Computed values

Q: What does HSE06 on r²SCAN geometries give for In2O3 (Ia-3) with Mo on 6.25% of the In sites (1.9×10²¹ cm⁻³) (periodic array of neutral dopants, site beside 6 O, at the undoped r2SCAN lattice, site symmetry -3, no spin-orbit coupling) (remark: not checked against measurements; another form is close in energy, and other methods may prefer it)?
A: The calculated mean energy of the in-gap dopant band (majority spin, VBM = 0) is 2.46 eV, the calculated energy of the in-gap impurity band bottom in the majority-spin channel with respect to the valence band edge is 2.36 eV, the calculated upper limit of the majority-spin band of impurity gap states above the valence-band maximum (VBM) is 2.51 eV, the occupancy of the majority-spin in-gap impurity band is 100 %, the degree of localisation on Mo of the majority-spin impurity band in the gap is 78 % and the degree of localisation of the majority-spin in-gap impurity band on the atoms neighbouring Mo is 11 %.

Task: estimate the HSE06 on r²SCAN geometries result for Nb-doped β-Ga2O3 (C2/m, 4.17% of Ga sites substituted, 1.6×10²¹ cm⁻³) (neutral dopants periodically arranged on Cs sites with 6-fold oxygen coordination, undoped lattice constants from r2SCAN, SOC omitted) (remark: not checked against measurements; dopant states pin the Fermi level, so the carrier count is an estimate).
Answer: calculated mean energy of the in-gap dopant band (majority spin, VBM = 0) 4.03 eV, calculated energy of the in-gap impurity band bottom in the majority-spin channel with respect to the valence band edge 3.95 eV, calculated upper limit of the majority-spin band of impurity gap states above the valence-band maximum (VBM) 4.07 eV, occupancy of the majority-spin in-gap impurity band 100 %, degree of localisation on Nb of the majority-spin impurity band in the gap 82 % and degree of localisation of the majority-spin in-gap impurity band on the atoms neighbouring Nb 8 %

Q: What does LAK on r²SCAN geometries give for 3C-SiC:Ga (F-43m, 0.926% of C sites, [Ga] = 4.5×10²⁰ cm⁻³) (neutral dopants arranged periodically, fixed undoped r2SCAN cell, without spin-orbit interaction) (remark: not checked against measurements)?
A: The calculated mean energy of the in-gap dopant band (majority spin, VBM = 0) is 0.85 eV, the calculated energy of the in-gap impurity band bottom in the majority-spin channel with respect to the valence band edge is 0.79 eV, the calculated upper limit of the majority-spin band of impurity gap states above the valence-band maximum (VBM) is 0.91 eV, the occupancy of the majority-spin in-gap impurity band is 100 %, the degree of localisation on Ga of the majority-spin impurity band in the gap is 29 % and the degree of localisation of the majority-spin in-gap impurity band on the atoms neighbouring Ga is 24 %.

Q: What does TASK on r²SCAN geometries give for β-Ga2O3 (C2/m) with Nb on 8.33% of the Ga sites (3.2×10²¹ cm⁻³) (periodic array of neutral dopants, site beside 6 O, at the undoped r2SCAN lattice, site symmetry m, no spin-orbit coupling) (remark: not checked against measurements; dopant states pin the Fermi level, so the carrier count is an estimate)?
A: The calculated mean energy of the in-gap dopant band (majority spin, VBM = 0) is 3.97 eV, the calculated energy of the in-gap impurity band bottom in the majority-spin channel with respect to the valence band edge is 3.82 eV, the calculated upper limit of the majority-spin band of impurity gap states above the valence-band maximum (VBM) is 4.07 eV, the occupancy of the majority-spin in-gap impurity band is 100 %, the degree of localisation on Nb of the majority-spin impurity band in the gap is 82 % and the degree of localisation of the majority-spin in-gap impurity band on the atoms neighbouring Nb is 9 %.

Q: What does TASK on r²SCAN geometries give for P63mc 4H-SiC with 6.25% B occupancy of the C sublattice (3.0×10²¹ cm⁻³) (neutral dopant in a periodic supercell, quasi-cubic site with 4 Si neighbors, undoped r2SCAN lattice parameters, 3m site symmetry, without SOC) (remark: not checked against measurements; another form is close in energy, and other methods may prefer it; its carriers are neither clearly free nor bound; the valence band edge is ill-defined)?
A: The calculated mean energy of the in-gap dopant band (majority spin, VBM = 0) is 0.07 eV, the calculated energy of the in-gap impurity band bottom in the majority-spin channel with respect to the valence band edge is -0.34 eV, the calculated upper limit of the majority-spin band of impurity gap states above the valence-band maximum (VBM) is 0.64 eV, the occupancy of the majority-spin in-gap impurity band is 79 %, the degree of localisation on B of the majority-spin impurity band in the gap is 24 % and the degree of localisation of the majority-spin in-gap impurity band on the atoms neighbouring B is 25 %.

Task: estimate the r²SCAN result for tetragonal SnO2 (P42/mnm) with 6.25% of the Sn atoms replaced by Bi (1.7×10²¹ cm⁻³) (neutral dopants arranged periodically, fixed undoped r2SCAN cell, without spin-orbit interaction) (remark: not checked against measurements; its carriers are neither clearly free nor bound).
Answer: calculated mean energy of the in-gap dopant band (majority spin, VBM = 0) 1.46 eV, calculated energy of the in-gap impurity band bottom in the majority-spin channel with respect to the valence band edge 0.86 eV, calculated upper limit of the majority-spin band of impurity gap states above the valence-band maximum (VBM) 1.61 eV, occupancy of the majority-spin in-gap impurity band 89 %, degree of localisation on Bi of the majority-spin impurity band in the gap 31 % and degree of localisation of the majority-spin in-gap impurity band on the atoms neighbouring Bi 48 %

Task: estimate the r²SCAN result for SnO2 (tetragonal, P42/mnm) with 2.08% W occupancy of the Sn site (5.7×10²⁰ cm⁻³) (neutral dopants arranged periodically, fixed undoped r2SCAN cell, without spin-orbit interaction) (remark: not checked against measurements).
Answer: calculated mean energy of the in-gap dopant band (majority spin, VBM = 0) 1.52 eV, calculated energy of the in-gap impurity band bottom in the majority-spin channel with respect to the valence band edge 1.52 eV, calculated upper limit of the majority-spin band of impurity gap states above the valence-band maximum (VBM) 1.53 eV, occupancy of the majority-spin in-gap impurity band 100 %, degree of localisation on W of the majority-spin impurity band in the gap 70 % and degree of localisation of the majority-spin in-gap impurity band on the atoms neighbouring W 8 %

Task: estimate the LAK on r²SCAN+rVV10 geometries result for 2H-WS2:Br (P63/mmc, [Br] = 3.7×10²⁰ cm⁻³, 1% of S sites) (ordered uncharged dopants in a bulk layered crystal, r2SCAN+rVV10-optimized lattice of the undoped material, spin-orbit effects ignored) (remark: not checked against measurements; its carriers are neither clearly free nor bound).
Answer: calculated mean energy of the in-gap dopant band (majority spin, VBM = 0) 1.15 eV, calculated energy of the in-gap impurity band bottom in the majority-spin channel with respect to the valence band edge 1.07 eV, calculated upper limit of the majority-spin band of impurity gap states above the valence-band maximum (VBM) 1.19 eV, occupancy of the majority-spin in-gap impurity band 48 %, degree of localisation on Br of the majority-spin impurity band in the gap 7 % and degree of localisation of the majority-spin in-gap impurity band on the atoms neighbouring Br 49 %

Q: What does TASK on r²SCAN geometries give for 3C-SiC (F-43m) with N on 1.56% of the Si sites (7.6×10²⁰ cm⁻³) (periodic array of neutral dopants, at the undoped r2SCAN lattice, site symmetry 3m, no spin-orbit coupling) (remark: not checked against measurements)?
A: The calculated mean energy of the in-gap dopant band (majority spin, VBM = 0) is 1.09 eV, the calculated energy of the in-gap impurity band bottom in the majority-spin channel with respect to the valence band edge is 0.89 eV, the calculated upper limit of the majority-spin band of impurity gap states above the valence-band maximum (VBM) is 1.17 eV, the occupancy of the majority-spin in-gap impurity band is 100 %, the degree of localisation on N of the majority-spin impurity band in the gap is 34 % and the degree of localisation of the majority-spin in-gap impurity band on the atoms neighbouring N is 33 %.

Task: estimate the TASK on r²SCAN geometries result for SnO2 (tetragonal, P42/mnm) with 2.08% Bi occupancy of the Sn site (5.7×10²⁰ cm⁻³) (neutral dopants arranged periodically, fixed undoped r2SCAN cell, without spin-orbit interaction) (remark: not checked against measurements).
Answer: calculated mean energy of the in-gap dopant band (majority spin, VBM = 0) 1.60 eV, calculated energy of the in-gap impurity band bottom in the majority-spin channel with respect to the valence band edge 1.50 eV, calculated upper limit of the majority-spin band of impurity gap states above the valence-band maximum (VBM) 1.62 eV, occupancy of the majority-spin in-gap impurity band 100 %, degree of localisation on Bi of the majority-spin impurity band in the gap 32 % and degree of localisation of the majority-spin in-gap impurity band on the atoms neighbouring Bi 50 %

Q: What does TASK on r²SCAN geometries give for 4H-SiC (P63mc) with Ga on 2.08% of the C sites (1.0×10²¹ cm⁻³) (periodic array of neutral dopants, site beside 4 Si (hexagonal), at the undoped r2SCAN lattice, site symmetry 3m, no spin-orbit coupling) (remark: not checked against measurements; another form is close in energy, and other methods may prefer it; the valence band edge is ill-defined)?
A: The calculated mean energy of the in-gap dopant band (majority spin, VBM = 0) is 0.72 eV, the calculated energy of the in-gap impurity band bottom in the majority-spin channel with respect to the valence band edge is 0.62 eV, the calculated upper limit of the majority-spin band of impurity gap states above the valence-band maximum (VBM) is 0.85 eV, the occupancy of the majority-spin in-gap impurity band is 100 %, the degree of localisation on Ga of the majority-spin impurity band in the gap is 30 % and the degree of localisation of the majority-spin in-gap impurity band on the atoms neighbouring Ga is 23 %.

Q: What does r²SCAN give for 3C-SiC:Al (F-43m, 0.926% of C sites, [Al] = 4.5×10²⁰ cm⁻³) (neutral dopants arranged periodically, fixed undoped r2SCAN cell, without spin-orbit interaction) (remark: not checked against measurements)?
A: The calculated mean energy of the in-gap dopant band (majority spin, VBM = 0) is 0.93 eV, the calculated energy of the in-gap impurity band bottom in the majority-spin channel with respect to the valence band edge is 0.87 eV, the calculated upper limit of the majority-spin band of impurity gap states above the valence-band maximum (VBM) is 0.99 eV, the occupancy of the majority-spin in-gap impurity band is 100 %, the degree of localisation on Al of the majority-spin impurity band in the gap is 19 % and the degree of localisation of the majority-spin in-gap impurity band on the atoms neighbouring Al is 29 %.